DFT results

According to r2SCAN+SOC, substitutional boron on the carbon site in C2Mo3N2Ta (space group P-6m2) (1 out of 8) (remark: doubtful: it includes the strain energy of another functional's geometry) has a ΔE_sub of 0.34 eV.
At the vdW-DF2 level, substitutional bismuth on the calcium site in CaCuLaSSe2 (space group Cmcm) (1 out of 6) (remark: doubtful: it includes the strain energy of another functional's geometry) shows a ΔE_sub of 4.82 eV.
At the r2SCAN meta-GGA level, Li substituting for Mg in MgRhZn (space group I4mm) (1 in 9) (remark: doubtful) shows a ΔE_sub of 0.36 eV.
According to r2SCAN meta-GGA, substitutional germanium on the aluminum site (site 2 of 3) in Al3GaInN5 (space group Cm) (1 out of 9) has a ΔE_sub of 4.29 eV.
According to MACE-MPA-0 (machine-learned potential), substitutional rhenium on the silicon site in orthorhombic Cu2S4SiZn (1 out of 4) has a ΔE_sub of 2.42 eV.
According to DFT (PBEsol), substitutional sulfur on the antimony site (site 2 of 2) in Sb2Zn3 (space group P-1) (1 out of 12) has a ΔE_sub of -0.51 eV.
According to PET-OMat-S (machine-learned potential), Nb substituting for Ta (site 1 of 2) in TaWMoP3 (space group P-6m2) (1 in 6) has a ΔE_sub of -0.23 eV.
According to optB88-vdW, substitutional chlorine on the selenium site in NaCl-type ScSe (1 out of 16) (remark: doubtful: it includes the strain energy of another functional's geometry) has a ΔE_sub of 0.83 eV.
At the DFT-LDA level, substitutional gallium on the germanium site (6-fold site) in Ge2Ni3 (space group P2/c) (1 out of 12) (remark: doubtful: it includes the strain energy of another functional's geometry) shows a ΔE_sub of -0.40 eV.
According to rev-vdW-DF2, substitutional bismuth on the tin site in GeSnSr (space group P3m1) (1 out of 9) (remark: doubtful) has a ΔE_sub of 0.41 eV.
According to PET-OMat-S (machine-learned potential), substitutional beryllium on the gallium site (site 2 of 3) in As5Ga6Sb (space group P31m) (1 out of 18) has a ΔE_sub of 0.38 eV.
According to PET-OMat-S (machine-learned potential), substitutional tin on the zirconium site (site 1 of 2) in N6NbTi3Zr2 (space group P3m1) (1 out of 8) has a ΔE_sub of 6.02 eV.